At the DFT (r2SCAN) level, Co₁₂Pd₄N₃ (I4/mmm) shows a ρ_calc of 9.26 g cm⁻³, an energy above the convex hull of competing phases of 18 meV atom⁻¹, an E_coh per atom of 4.60 eV/atom and an electronic density of states at the Fermi level N(EF) of 0.67 per eV per atom.

According to DFT (r2SCAN), GeRuO₄ (P4̄2₁m) has a ρ_calc of 6.61 g cm⁻³, an energy above the convex hull of competing phases of 4 meV atom⁻¹ and an E_coh per atom of 5.09 eV/atom.

According to r2SCAN+U, Cs₃FeI₃Br₂F (P1) has a ρ_calc of 3.66 g cm⁻³ and an energy above the convex hull of competing phases of 66 meV atom⁻¹.

At the DFT (r2SCAN) level, GdBiO₃ (P6₃/mmc) shows a ρ_calc of 8.25 g cm⁻³, an energy above the convex hull of competing phases of 179 meV atom⁻¹ and an E_coh per atom of 5.32 eV/atom.

At the DFT (r2SCAN) level, Ga2HfTaN5 (Pc) shows a ρ_calc of 9.11 g cm⁻³, an energy above the convex hull of competing phases of 71 meV atom⁻¹ and an E_coh per atom of 5.96 eV/atom.

At the HSE06+D3 level, Cu2NiWS5 (P21/m) shows a ρ_calc of 6.26 g cm⁻³.

At the DFT-PBEsol level, NiBe₂ (P3̄m1) shows a ρ_calc of 5.03 g cm⁻³, an energy above the convex hull of competing phases of 39 meV atom⁻¹ and an electronic density of states at the Fermi level N(EF) of 0.29 per eV per atom.

At the DFT (r2SCAN) level, YGaO₃ (C2/c) shows a ρ_calc of 5.15 g cm⁻³ and an E_coh per atom of 6.07 eV/atom.

According to DFT (r2SCAN), YNi₂Sn (Fm3̄m) has a ρ_calc of 8.06 g cm⁻³, an energy above the convex hull of competing phases of 92 meV atom⁻¹ and an electronic density of states at the Fermi level N(EF) of 0.70 per eV per atom.

At the DFT (r2SCAN) level, Ag₂HfTiO₅ (P1) shows a ρ_calc of 7.13 g cm⁻³ and an energy above the convex hull of competing phases of 42 meV atom⁻¹.

According to DFT (r2SCAN), Ba2CoAs2 (Ibam) has a ρ_calc of 5.36 g cm⁻³, an energy above the convex hull of competing phases of 108 meV atom⁻¹ and an E_coh per atom of 3.84 eV/atom.

At the DFT (r2SCAN) level, SrCaAlAsO6 (Cm) shows a ρ_calc of 5.19 g cm⁻³, an energy above the convex hull of competing phases of 112 meV atom⁻¹ and an E_coh per atom of 5.40 eV/atom.

According to r2SCAN+rVV10, Al5Sb4P (P21) has a ρ_calc of 3.99 g cm⁻³, an energy above the convex hull of competing phases of 25 meV atom⁻¹ and an E_coh per atom of 3.66 eV/atom.

At the DFT (r2SCAN) level, LiBe₄P₃ (I4̄m2) shows a ρ_calc of 1.97 g cm⁻³, an energy above the convex hull of competing phases of 26 meV atom⁻¹ and an E_coh per atom of 3.80 eV/atom.

According to r2SCAN+U, magnesite (magnesium carbonate) has a ρ_calc of 3.02 g cm⁻³. When it is measured, the density is 3 g/cm³ (magnesite).

According to DFT (r2SCAN), Sr5C2Te (Cm) has a ρ_calc of 3.20 g cm⁻³, an energy above the convex hull of competing phases of 68 meV atom⁻¹, an E_coh per atom of 3.82 eV/atom and an electronic density of states at the Fermi level N(EF) of 0.26 per eV per atom.

According to r2SCAN+rVV10, NaZrON (Pmmn) has a ρ_calc of 4.87 g cm⁻³ and an E_coh per atom of 5.93 eV/atom.

According to r2SCAN+U+rVV10, NdNi₂SbO₆ (Pnma) has a ρ_calc of 6.93 g cm⁻³ and an energy above the convex hull of competing phases of -17 meV atom⁻¹.

According to DFT (r2SCAN), Sr₂Ge₃ (C2/m) has a ρ_calc of 4.56 g cm⁻³, an E_coh per atom of 3.66 eV/atom and an electronic density of states at the Fermi level N(EF) of 0.203 per eV per atom.

At the DFT (r2SCAN) level, MgCu2Ag (P3m1) shows a ρ_calc of 7.15 g cm⁻³, an energy above the convex hull of competing phases of 66 meV atom⁻¹, an E_coh per atom of 3.13 eV/atom and an electronic density of states at the Fermi level N(EF) of 0.32 per eV per atom.

According to r2SCAN+U+rVV10, Fe₃O(HPO₄)₂(OH)₃ (Cm) has a ρ_calc of 2.83 g cm⁻³ and an energy above the convex hull of competing phases of 115 meV atom⁻¹.

At the DFT (r2SCAN) level, In2SiO3 (P1) shows a ρ_calc of 5.23 g cm⁻³, an energy above the convex hull of competing phases of 55 meV atom⁻¹, an E_coh per atom of 4.98 eV/atom and an electronic density of states at the Fermi level N(EF) of 0.09 per eV per atom.

At the DFT (r2SCAN) level, MgB₂C₆ (P2₁/c) shows a ρ_calc of 2.24 g cm⁻³ and an E_coh per atom of 6.72 eV/atom.

According to DFT (r2SCAN), ThFeSi₃ (I4mm) has a ρ_calc of 7.48 g cm⁻³, an energy above the convex hull of competing phases of 0 meV atom⁻¹, an E_coh per atom of 5.44 eV/atom and an electronic density of states at the Fermi level N(EF) of 0.37 per eV per atom.

At the r2SCAN+rVV10 level, Ag2S2O5 (C2) shows a ρ_calc of 4.62 g cm⁻³, an energy above the convex hull of competing phases of 60 meV atom⁻¹ and an E_coh per atom of 3.90 eV/atom.

At the DFT (r2SCAN) level, K₂LiSb₃O₉ (C2/c) shows a ρ_calc of 4.65 g cm⁻³, an energy above the convex hull of competing phases of 62 meV atom⁻¹ and an E_coh per atom of 4.15 eV/atom.

At the r2SCAN+rVV10 level, Zr₂S₅ (P2₁/m) shows a ρ_calc of 3.73 g cm⁻³, an energy above the convex hull of competing phases of 2 meV atom⁻¹ and an E_coh per atom of 5.50 eV/atom. Measurements on Zr2S5 (phase not stated) find a density of 4.1 g/cm³.

According to DFT (r2SCAN), Cu₇Fe₁₀TcO₂₄ (C2/m) has a ρ_calc of 5.56 g cm⁻³, an energy above the convex hull of competing phases of 36 meV atom⁻¹ and an E_coh per atom of 4.88 eV/atom.

According to DFT (r2SCAN), BaV₃NS₄ (P2₁) has a ρ_calc of 3.83 g cm⁻³, an energy above the convex hull of competing phases of 101 meV atom⁻¹ and an E_coh per atom of 5.08 eV/atom.

At the DFT (r2SCAN) level, ScRu3Au (P-3m1) shows a ρ_calc of 11.31 g cm⁻³, an energy above the convex hull of competing phases of 270 meV atom⁻¹, an E_coh per atom of 5.39 eV/atom and an electronic density of states at the Fermi level N(EF) of 0.55 per eV per atom.

At the DFT (r2SCAN) level, Nb3Te (Pm-3n) shows a ρ_calc of 9.22 g cm⁻³, an energy above the convex hull of competing phases of 29 meV atom⁻¹, an E_coh per atom of 5.62 eV/atom and an electronic density of states at the Fermi level N(EF) of 0.51 per eV per atom.

According to DFT (r2SCAN), Hf₂B (Pmn2₁) has a ρ_calc of 12.66 g cm⁻³, an E_coh per atom of 6.83 eV/atom and an electronic density of states at the Fermi level N(EF) of 0.426 per eV per atom.